DFT results

amorphous Ni48Co29B12Fe11
functional: r2SCAN
remark: a learned potential made the glass
mass density ρ$_m$: 8.469 g/cm³
average CN: 12.1
average distance between bonded atoms: 2.436 Å
formation energy per atom: 0.0281 eV/atom

amorphous 50Nb$_2$O$_5$·27La$_2$O$_3$·23Al$_2$O$_3$
functional: r2SCAN with HSE06's shift
remark: a learned potential made the glass
theoretical Tauc gap: 4.59 eV
RI at 633 nm: 2.030

amorphous 90.1SiO$_2$·9.9P$_2$O$_5$
functional: r2SCAN+rVV10
remark: a learned potential made the glass
mass density ρ$_m$: 2.310 g/cm³
tensile modulus: 62.3 GPa
mean number of nearest neighbours around a cation: 4.03
average distance between bonded atoms: 1.609 Å
formation energy per atom: -2.81 eV/atom

amorphous 47.1CaO·17.6B$_2$O$_3$·35.3SiO$_2$
functional: r2SCAN with HSE06's shift
remark: a learned potential made the glass
theoretical Tauc gap: 6.52 eV
RI at 633 nm: 1.613

amorphous 53.7Nb$_2$O$_5$·31.5Bi$_2$O$_3$·14.8SiO$_2$
functional: r2SCAN+rVV10
remark: a learned potential made the glass
mass density ρ$_m$: 5.646 g/cm³
tensile modulus: 58.0 GPa
mean number of nearest neighbours around a cation: 5.44
average distance between bonded atoms: 2.070 Å
formation energy per atom: -2.47 eV/atom

amorphous 53.8In$_2$O$_3$·24.6ZnO·21.5SiO$_2$
functional: r2SCAN with HSE06's shift
remark: a learned potential made the glass
RI at 633 nm: 2.017

a-Ga$_{26}$Ge$_{42}$Se$_{32}$
functional: r2SCAN+rVV10
remark: a learned potential made the glass
mass density ρ$_m$: 5.055 g/cm³
tensile modulus: 62.8 GPa
average CN: 3.59
average distance between bonded atoms: 2.471 Å
formation energy per atom: -0.193 eV/atom

amorphous 37La$_2$O$_3$·63ZrO$_2$
functional: r2SCAN+rVV10
remark: a learned potential made the glass
mass density ρ$_m$: 5.904 g/cm³
tensile modulus: 102 GPa
mean number of nearest neighbours around a cation: 6.58
average distance between bonded atoms: 2.328 Å
formation energy per atom: -3.72 eV/atom

amorphous Si77Mg23 oxynitride with 48% N
functional: r2SCAN
remark: a learned potential made the glass
static dielectric constant ε$_0$: 7.61

amorphous Si52Y38Ca10 oxynitride with 20% N
functional: r2SCAN+rVV10
remark: a learned potential made the glass
mass density ρ$_m$: 3.729 g/cm³
tensile modulus: 101 GPa
mean number of nearest neighbours around a cation: 5.11
average distance between bonded atoms: 2.071 Å
formation energy per atom: -2.97 eV/atom

amorphous 74.6SiO$_2$·25.4Al$_2$O$_3$
functional: HSE06
remark: a learned potential made the glass
theoretical electronic band gap taking tail states into account: 5.57 eV

a-As$_{26}$Te$_{74}$
functional: r2SCAN with HSE06's shift
remark: a learned potential made the glass
RI at 1550 nm: 4.635